Computed values

Pt3CuAl8 [I4/mmm]; DFT (r2SCAN); net spin moment 0.00 μB/atom
Na3ScB2O6 [P-3]; DFT (r2SCAN); net spin moment 0.00 μB/atom
NaBC [P6_3/mmc]; DFT (r2SCAN); net spin moment 0.00 μB/atom
VNiSb (vanadium nickel antimonide) [F-43m]; DFT (r2SCAN); net spin moment 0.67 μB/atom